[r²SCAN] Sr₄AuN₂Cl (P2/m): enthalpy of formation = -1.20 eV atom⁻¹
[HSE] SrAlAsS (P3m1): enthalpy of formation = -1.32 eV atom⁻¹
[r²SCAN+U] FeB₂O₃F₂ (C2): enthalpy of formation = -2.54 eV atom⁻¹
[r²SCANh] SrY2S4 (Pnma): enthalpy of formation = -2.50 eV atom⁻¹
[GGA-PBE] La₈Ni₄Al₄I₃ (P6̄m2): enthalpy of formation = -0.64 eV atom⁻¹
[r²SCAN] RbCa(NH₂)₃ (C2/c): enthalpy of formation = -0.59 eV atom⁻¹
[HSE] BaGeWN4 (I-4): enthalpy of formation = -0.49 eV atom⁻¹
[r²SCAN] UHf2B4 (Immm), no spin: enthalpy of formation = -0.61 eV atom⁻¹
[r²SCAN] Rb₂Sr(O₂)₂ (Ibam): enthalpy of formation = -1.47 eV atom⁻¹
[r²SCAN] LaBiFe2O6 (Cm): enthalpy of formation = -2.12 eV atom⁻¹
[r²SCAN] Pd₆GeSbP (P6̄): enthalpy of formation = -0.46 eV atom⁻¹
[r²SCAN+rVV10] Sr₂BN₂Cl (Pnma): enthalpy of formation = -1.76 eV atom⁻¹
[r²SCAN] LiBePO4 (Pc): enthalpy of formation = -2.69 eV atom⁻¹
[r²SCAN] La₄NiPbSb₃ (Immm): enthalpy of formation = -1.15 eV atom⁻¹
[r²SCAN] BaNiH3 (P63/mmc): enthalpy of formation = -0.42 eV atom⁻¹
[GGA-PBEsol] Cu4Mn3O8 (P2/m): enthalpy of formation = -1.18 eV atom⁻¹
[r²SCAN] ZrPd₂Zn (Fm3̄m): enthalpy of formation = -0.67 eV atom⁻¹
[r²SCAN+U] CsFeF₃ (C2/c): enthalpy of formation = -2.72 eV atom⁻¹
[GGA-PBE] La₂Mg₂Ir₃Si₃ (P4̄m2): enthalpy of formation = -0.56 eV atom⁻¹
[HSE] CsCuZn₂Se₃ (P222₁): enthalpy of formation = -0.83 eV atom⁻¹
[r²SCAN] TaB₂ (tantalum diboride) (P6̄m2): enthalpy of formation = -0.57 eV atom⁻¹ [expt.: TaB2 (P6/mmm): formation enthalpy = -209.3 kJ/mol, or -0.7231 eV/atom (298 K)]
[r²SCAN] Zr₃V₅Co (Imma): enthalpy of formation = -0.04 eV atom⁻¹
[r²SCAN+rVV10] sulvanite-type Cu3TaSe4 (P-43m): enthalpy of formation = -0.57 eV atom⁻¹
[GGA-PBE] Tl₄GaCl₅ (R3̄m): enthalpy of formation = -0.98 eV atom⁻¹
[r²SCAN] Mn4FeSb4 (P63/mmc): enthalpy of formation = -0.12 eV atom⁻¹
[r²SCAN] NaCa2GdTe4 (I4/mmm): enthalpy of formation = -1.72 eV atom⁻¹
[r²SCAN] Cu4S3 (R-3m): enthalpy of formation = -0.20 eV atom⁻¹
[r²SCAN+rVV10] MoBS₃ (P3̄m1): enthalpy of formation = -0.78 eV atom⁻¹
[HSE06+D3] KAuCO3 (Cmmm): enthalpy of formation = -1.25 eV atom⁻¹
[r²SCAN] Fe₅Co₄Ga (P4/mmm): enthalpy of formation = -0.15 eV atom⁻¹
[r²SCAN+D4] S3O4F6 (Cm): enthalpy of formation = -1.46 eV atom⁻¹
[GGA-PBE] CsSmMnSe3 (Cmcm): enthalpy of formation = -1.35 eV atom⁻¹